Simulation summary

r2SCAN run on amorphous InGaZnO4, O atom (bonded to 1 In, 1 Ga and 2 Zn; 3.02 Å from the defect) at an O vacancy (charge 0; the missing O was bonded to 1 In and 3 Zn; nearest metals Zn at 1.7 Å, Zn at 1.9 Å, In at 2.0 Å, Zn at 2.5 Å and Ga at 3.5 Å) (remark: not checked against measurements; a learned potential made the glass; it may ionize in a larger cell; with the core hole its sign may differ) finished: initial-state O 1s binding-energy shift (relative to its element's mean in the defect-free film) = -0.04 eV, initial-state O 1s binding-energy shift (relative to the same atom without the defect) = 0.14 eV
r2SCAN run on amorphous In-Ga-Zn oxide (In:Ga:Zn = 1:3:2), O atom (bonded to 2 In and 2 Zn; 2.98 Å from the defect) at interstitial H (charge -1; as H on metal; nearest metals Zn at 1.7 Å, Zn at 2.1 Å, Ga at 2.5 Å, In at 3.2 Å and Zn at 3.4 Å) (remark: not checked against measurements; a learned potential made the glass; usually not the lowest form at this charge; without the cell's charged background, about 0.2 eV higher per unit of positive charge; with the core hole its sign may differ) finished: initial-state O 1s binding-energy shift (relative to its element's mean in the defect-free film) = -0.16 eV, initial-state O 1s binding-energy shift (relative to the same atom without the defect) = -0.22 eV